Computed values

carbon-doped oxide (SiCOH) with one CH3 per Si (amorphous Si22C22O33H66 model), one CO molecule
functional: r2SCAN on r2SCAN+rVV10 geometries
remark: not checked against measurements; the glass is a bond-switching model
solution energy at the lowest site (from the free gas, negative if bound, median over 5 cells): -0.03 eV

amorphous In-Ga-Zn-O (In:Ga:Zn = 1:1:4), O atom (neighbours Ga at 1.87 Å (which has 4 O), Zn at 1.95 Å (4 O), Zn at 2.03 Å (5 O), Zn at 2.20 Å (5 O); 3.74 Å from the defect) at an O vacancy (charge +2; the missing O was bonded to 1 In, 1 Ga and 1 Zn; nearest metals Ga at 1.9 Å, In at 2.1 Å, Zn at 2.3 Å, Zn at 3.2 Å and Zn at 3.3 Å), 1 eV broadening, energy scale calibrated to ZnO's measured peak
functional: r2SCAN with a full core hole
remark: such values missed their lab check; a learned potential made the glass; includes a lasting rearrangement of the glass
onset of the O K-edge absorption (where the cross-section reaches 0.25 Mb): 532.44 eV
centroid of the O K-edge absorption (over 528 to 548 eV): 538.87 eV
peak energy of the O K-edge absorption (1st of 2 peaks): 534.5 eV
peak energy of the O K-edge absorption (2nd of 2 peaks): 544.8 eV

low-density amorphous InGaZnO4 (5.24 g/cm³), O atom (bonded to 2 In and 1 Zn; 3.18 Å from the defect) at interstitial H (charge -1; as H on metal; nearest metals Zn at 1.6 Å, Zn at 2.6 Å, Ga at 2.7 Å, Zn at 3.1 Å and In at 3.1 Å)
functional: DFT (r2SCAN)
remark: such values missed their lab check; a learned potential made the glass; usually not the lowest form at this charge
quadrupole coupling C_Q of ¹⁷O: -4.81 MHz
field-gradient asymmetry η: 0.85

AlH(Me-amd)(ads) on Rh(111), Me-amd: N,N'-dimethylacetamidinate
functional: rev-vdW-DF2
net Bader charge on the adsorbate: 1.09 e
work function change on adsorption (one adsorbate per 1.01 nm²): -1.58 eV
highest harmonic wavenumber of the adsorbate: 3052 cm-1

gas-phase reaction La(iPr-fmd)3 + H2O → La(OH)(iPr-fmd)2 + HiPr-fmd, iPr-fmd: N,N'-diisopropylformamidinato
functional: transition-state theory on PBE0-D3(BJ)
remark: not checked against measurements; the saddle lies below the separated products; the reactants first form a complex; the barrier from the reactants' complex may be much higher; at the collision or kT/h limit
log10 of the rate per molecule in s⁻¹ under 100 Pa of the co-reactant (300 °C): 6.9

bare TiN(100) surface, RuO4 adsorbed on a full inhibitor layer of butylphosphonic acid (bound by BuPO3H2 → PC4H10O3* + ½ H2; 5.6 per nm²), 1.78 nm² cell
functional: optB88-vdW//r2SCAN+rVV10
remark: not checked against measurements; its electronic state is in doubt; the adsorbed precursor is ionized, so this holds only at about one per cell
molecular adsorption energy (negative if bound): -0.83 eV

HfO2(-111) (monoclinic, clean surface), Cl atom (in Cl3Si; bonded to Si) of reacted SiCl4 (split into Cl3Si (on Hf and O) and Cl (on Hf)), coverage 0.76 per nm²
functional: HSE06 ΔSCF on r2SCAN+rVV10 geometries
remark: its lab check passed, but had no case like this; other products may be lower
core-level Cl 2p3/2 binding energy (from the vacuum level of the adsorbate-free surface, calibrated to one measured line): 205.87 eV

TiSi2 (titanium disilicide) [Fddd, No. 70], unsupported 0.5-nm-thick nanosheet with (111) faces, made, with a the shortest axis and c the longest, 8 atomic layers, both faces Si-terminated and cut 0.28 Å above the next Si layer, 300 K, current along [1-10]
functional: RPBE on rescaled r2SCAN geometries
remark: not checked against measurements; partly reconstructed from the ideal cut
ballistic conductance per width: 2.15 G₀/nm
ballistic conductance per cross-sectional area: 0.332 ×10¹⁵ S/m²
ratio to the bulk's ballistic conductance per area: 0.542
ratio to the bulk's conductivity (at the same constant relaxation time): 0.266

thermal ALD of Ir on Ir(111) using Ir(C2H4)2(acac) and N2O, doses: 10 Pa for 2 s then 100 Pa for 10 s, with 5 s purges, acac: acetylacetonate
functional: a mean-field microkinetic model on r2SCAN+rVV10//rev-vdW-DF2 (worse than guessing on published processes)
remark: this model missed its lab check; depends on steps whose barriers are unknown; the model has no sink for the precursor's carbon, so any that stays limits growth
lowest temperature of the ALD window (scanned from 50 to 400 °C): 300 °C

Al substituting for Se in free-standing monolayer 2H-MoSe2
functional: rev-vdW-DF2
remark: not checked against measurements
formation energy when neutral (from fcc Al and solid Se): 3.29 eV

SiHCl3 adsorbed on (112)-oriented, Si-terminated tetragonal MoSi2 after prior adsorption of 16.9 F atoms/nm², 1.24 nm² cell
functional: rev-vdW-DF2
remark: this method missed its lab check on clean surfaces; the surface itself rearranges; may include a further rebuilding of the surface
adsorption energy (negative if bound): -0.37 eV
change in adsorption energy from the clean surface (positive if weaker): 0.03 eV

a single Mo adatom on W(110) with Ge in a quarter of its top layer
functional: r2SCAN+rVV10
remark: the adatom is metastable, as it's lower once it enters or rearranges the surface; the added element's arrangement is assumed
energy change on exchange with a surface atom: -2.040 eV

hydrogen-terminated Ge(110) surface, reaction SiCl2(g) + H* → SiHCl2* (insertion in a surface bond) at a surface Ge atom, 1.36 nm² cell
functional: r2SCAN+rVV10
remark: not checked against measurements
adsorption energy before reaction (negative if bound): -0.64 eV
reaction energy (from the separated reactants to the product): -2.10 eV

the gas-phase dissociative ionization e⁻ + HMe-amd → CH3NC(CH3)NH⁺ (rearranged) + CH3 + 2 e⁻, parent molecule: N,N'-dimethylacetamidine
functional: ωB97M-V//ωB97X-D3(BJ)
thermochemical threshold energy at 0 K: 9.67 eV

3-atom Ni cluster on bare NiSi(010), in the setting Pnma, whose b is the shortest axis, lowest form found, including any reaction with the surface
functional: RPBE
remark: the same calculation in r2SCAN+rVV10 missed its lab check; may include a change of the surface itself; it reacts with the surface, and a lower structure may well be missing; the thin slab distorts; the surface is metastable, as it has a lower form
binding energy per atom against isolated adatoms (positive if bound): 0.07 eV
energy per atom relative to the bulk metal: -0.66 eV
binding energy per atom against free atoms (positive if bound): 4.79 eV

clean Si(001)-(2×1) with a subsurface Ga atom under the reaction site, reaction BH3(g) → BH2* + H* (dissociative adsorption) at the two atoms of one dimer (bare Si and bare Si), 2.36 nm² cell
functional: r2SCAN+rVV10
zero-point correction to the activation barrier (from the adsorbed state): -0.05 eV
zero-point correction to the transition-state energy (relative to the separated reactants): 0.06 eV
zero-point correction to the adsorption energy before reaction: 0.11 eV
zero-point correction to the reaction energy (from the separated reactants to the product): 0.07 eV

HfZrO4 [P-1], interstitial Ti, an ordered alloy
functional: hybrid DFT (HSE06)
remark: a lower state may be missing; less sure for a partly filled d or f shell; the host's gap may be too narrow; this method missed its lab check
transition level above valence band (+4/+3): 2.36 eV
transition level below conduction band (+4/+3): 3.09 eV
transition level above valence band (+3/+2): 3.19 eV
transition level below conduction band (+3/+2): 2.26 eV
transition level above valence band (+2/+1): 4.08 eV
transition level below conduction band (+2/+1): 1.36 eV

amorphous In-Ga-Zn-O (In:Ga:Zn = 3:1:1), O atom (bonded to 1 In, 1 Ga and 1 Zn; 2.19 Å from the defect) at interstitial H (charge -1; as H on metal; nearest metals Zn at 1.7 Å, In at 1.9 Å, Zn at 2.5 Å, Ga at 3.0 Å and In at 3.1 Å)
functional: DFT (r2SCAN)
remark: not checked against measurements; a learned potential made the glass; usually not the lowest form at this charge; without the cell's charged background, about 0.2 eV higher per unit of positive charge; with the core hole its sign may differ
initial-state O 1s binding-energy shift (relative to its element's mean in the defect-free film): -0.27 eV
initial-state O 1s binding-energy shift (relative to the same atom without the defect): -0.65 eV

pristine Cu(111), HfCl4 adsorbed on a full inhibitor layer of butanethiol (bound by BuSH → C4H9S* + ½ H2; 6.1 per nm²), less one molecule per cell,, 1.48 nm² cell, gas at 10 Pa
functional: transition-state theory on r2SCAN+rVV10
remark: not checked against measurements; with estimated vibrations
log10 of the equilibrium fractional coverage by the intact molecule, ignoring reactions (250 °C): -8.5

fluorinated α-Al2O3 (0001) surface with an F coverage of 10.2 nm⁻², reaction Al* + 3 F* + 2 Ga(NMe2)3(g) → Al vacancy + AlF(NMe2)2(g) + 2 GaF(NMe2)2(g) at a top Al atom (originally bonded to 3 F and 3 O), in a rebuilt form of the surface, 1.37 nm² cell
functional: ωB97M-V//r2SCAN+rVV10
remark: r2SCAN+rVV10 missed its lab check on which materials etch; the starting site has a lower form; the surface has many rebuilt forms, and lower ones may exist
overall reaction energy per atom removed: 5.14 eV

SiOCH, modeled as methylated amorphous SiO2 with 2.8 Si-CH3 and 1.4 OH per nm², reaction O-[C3H9Si]* + CoCp2 → O-Co(C5H5)* + [C3H9Si]C5H5 (CoCp2 = bis(cyclopentadienyl)cobalt) at a full inhibitor layer of (dimethylamino)trimethylsilane (bound by SiMe3(NMe2) + H* → SiC3H9* + C2H7N; 0.7 per nm²), 1.45 nm² cell
functional: HSE06-D3(BJ)//r2SCAN+rVV10
remark: not checked against measurements; a higher saddle may lie on the way; from a constrained structure, not a true saddle; one patch of a glass that a learned potential made; the slab may have a lower form
transition-state energy (relative to the separated reactants): 2.54 eV
activation barrier (from the adsorbed state): 3.21 eV

gaseous CrOBr⁻, quintet, anion of: bromooxochromium
functional: ωB97X-D3(BJ)
harmonic wavenumber (mode 1 of 3 in ascending order): 104 cm-1
harmonic wavenumber (mode 2 of 3 in ascending order): 250 cm-1
harmonic wavenumber (mode 3 of 3 in ascending order): 871 cm-1

reactant complex of the gas-phase ligand exchange Sn(N(CH3)2)4 + AlH3 → SnH(N(CH3)2)3 + AlH2(N(CH3)2), singlet
functional: ωB97M-V//ωB97X-D3(BJ)
remark: not checked against measurements
enthalpy at 298 K relative to the separated reactants: -144.6 kJ/mol

a 3-atom Ag cluster on a free monolayer of MoS2, with one top S in 16 missing, lowest form found, unreacted with the surface
functional: DFT-PBEsol
remark: the same calculation in r2SCAN+rVV10 missed its lab check
energy per atom relative to the bulk metal: 0.95 eV
binding energy per atom against free atoms (positive if bound): 2.14 eV